DFT results

α-Al2O3, C–Cu complex (C(O)–Cu(i))
functional: r2SCAN meta-GGA
remark: the host may rearrange around C_O–Cu_i(-3); a level of C_O–Cu_i may be missing
(1-/3-) defect level above the top of the valence band: 7.14 eV

LaRh2Ga2(001) surface (space group No. 129), outermost layer a half layer of La, subsurface Ga and, on the other side, outermost layer a half layer of La, subsurface Rh
functional: r2SCAN meta-GGA
mean E_surf: 1.49 J m⁻²
mean direction-averaged surface stress (tensile positive): 1.1 N/m

HfZrO4 (space group No. 7), La–Mg complex (La(Zr)–Mg(Hf)), alloy with ordered site occupancy
functional: HSE06 hybrid DFT
remark: the host may rearrange around La_Zr–Mg_Hf(+2); the host may rearrange around La_Zr(+1); the host may rearrange around Mg_Hf(+1); a lower state of Mg_Hf(+1) may be missing
complex binding energy for La(Zr)^{•} + Mg(Hf)^{•} ⇌ (La(Zr)–Mg(Hf))^{••} (> 0 is attractive): 1.17 eV

Sr2In2O5 (space group C2/m), (100) surface, ending in O over SrO, from the bulk band edges
functional: r2SCAN meta-GGA
ionization potential (IP): 4.3 eV

L12 TiAl3(111) surface (space group No. 221), outermost layer TiAl3, subsurface TiAl3
functional: r2SCAN meta-GGA
WF: 4.4 eV

CuAlTeSe (space group Cc), Si on Al's site
functional: r2SCAN with HSE06 band edges
(1+/0) defect level above the top of the valence band: 1.43 eV
(1+/0) defect level below the bottom of the conduction band: 0.73 eV
(0/1-) defect level above the top of the valence band: 1.47 eV
(0/1-) defect level below the bottom of the conduction band: 0.69 eV

C15 GdFe2(100) surface (space group No. 227), outermost layer a half layer of Gd, subsurface 2 Fe
functional: r2SCAN meta-GGA
out-of-plane displacement of outer gadolinium atoms (positive away from the slab centre): 0.07 angstrom

CoBO3 (space group R-3c), Al on B's site
functional: r2SCAN with HSE06 band edges
number of unpaired electrons in the +1 charge state: 1
number of unpaired electrons in the 0 charge state: 0.00
number of unpaired electrons in the -1 charge state: 3

orthorhombic Sc2W3O12, Zr on the Sc site, defect formation energy minimized over growth conditions
functional: r2SCAN with HSE06 band edges
remark: further charges may be stable
formation energy with the Fermi level at midgap: -0.42 eV

marcasite FeTe2(100) surface, outermost layer a half layer of Fe, subsurface Te, from the bulk band edges
functional: HSE06 hybrid DFT
ionization potential (IP): 4.5 eV

TiAl3-type Pd3In(112) surface, outermost layer Pd3In, subsurface Pd3In
functional: r2SCAN meta-GGA
out-of-plane displacement of outer indium atoms (positive away from the slab centre): -0.01 angstrom
out-of-plane displacement of outer palladium atoms (positive away from the slab centre): -0.04 angstrom

Ag2Sn3Se4(110) surface (space group No. 12), outermost layer Sn, subsurface AgSe, from the bulk band edges
functional: HSE06 hybrid DFT
ionization potential (IP): 4.7 eV

BiNiO(AsO4) (space group No. 2), (12-1)-oriented surface, outermost layer O (out of 3 O), subsurface Ni, BiO, As, O, 2 O (out of 3 O) and 3 O
functional: r2SCAN+U
out-of-plane displacement of outer oxygen atoms (positive away from the slab centre): -0.35 angstrom

ZrNi9In2 (space group R-3m), In and Zr on each other's sites, charge: 0
functional: r2SCAN meta-GGA
antisite pair formation energy (nearby sites): 0.46 eV

wurtzite ZnO (space group No. 186), Li–Si complex (Li(Zn)–Si(Zn))
functional: r2SCAN meta-GGA
remark: Li_Zn probably holds its hole too weakly here
complex binding energy for Li(Zn)′ + Si(Zn)^{••} ⇌ (Li(Zn)–Si(Zn))^{•} (> 0 is attractive): 1.05 eV

monoclinic HfO2 (space group P21/c), Sr on Hf's site next to interstitial F
functional: HSE06 hybrid DFT
remark: Sr_Hf–F_i(0) can rearrange into a lower defect; the host may rearrange around Sr_Hf–F_i(0); Sr_Hf–F_i can rearrange into a lower defect; the host may rearrange around Sr_Hf(0); the host may rearrange around F_i(0); F_i can rearrange into a lower defect
complex binding energy for Sr(Hf)^{×} + F(i)^{×} ⇌ (Sr(Hf)–F(i))^{×} (> 0 is attractive): 1.80 eV

C8H10K2N2Zn(11-1) surface (space group No. 15), outermost layer H, subsurface a half layer of H, H and C, from the bulk band edges
functional: r2SCAN+rVV10
ionization potential (IP): 5.4 eV

Cu2CdGeTeSe3 (space group Cm), (20-1) surface, ending in Te over 2 Cu, from the bulk band edges
functional: r2SCAN+rVV10
electron affinity χ: 5.3 eV

Y4C5 (space group Pbam), (010) surface, ending in half a plane of Y over C and Y
functional: r2SCAN meta-GGA
WF: 3.2 eV

TlSrSeCl (space group No. 160)
functional: r2SCAN+rVV10
exfoliation energy (E_exf): 17.0 meV Å⁻²
exfoliation energy: 70 meV per atom
exfoliation energy relative to a lower-energy bulk stacking: 17.3 meV Å⁻²
vacuum level shift ΔE_vac across the layer: 1.40 eV

FeTa2Se5 (space group Cmcm)
functional: r2SCAN+rVV10
exfoliation energy (E_exf): 20.3 meV Å⁻²
exfoliation energy: 69 meV per atom
single-layer work function Φ: 5.21 eV
out-of-plane distance between a layer's outermost nuclei: 4.53 angstrom
interlayer distance in the bulk crystal: 6.56 angstrom

Rb2SrThS4 (space group No. 10), Th vacancy
functional: r2SCAN+rVV10 with HSE06 band edges
remark: further charges may be stable
number of unpaired electrons in the +2 charge state: 0.00
number of unpaired electrons in the +1 charge state: 1
number of unpaired electrons in the 0 charge state: 0.00
number of unpaired electrons in the -3 charge state: 1
number of unpaired electrons in the -4 charge state: 0.00

MoO3 (space group No. 33), S on the O site, Wyckoff position 4a (0.2, 0.29, 0.46)
functional: HSE06 hybrid DFT
remark: further charges may be stable
(4+/2+) defect level above the top of the valence band: 2.51 eV
(4+/2+) defect level below the bottom of the conduction band: 0.57 eV
(2+/0) defect level above the top of the valence band: 2.60 eV
(2+/0) defect level below the bottom of the conduction band: 0.47 eV

double perovskite La2MgTiO6, Al on the Mg site, defect formation energy minimized over growth conditions
functional: r2SCAN with HSE06 band edges
remark: further charges may be stable
E_form at the VBM (q = +1): -3.87 eV
E_form at the VBM (q = 0): 0.52 eV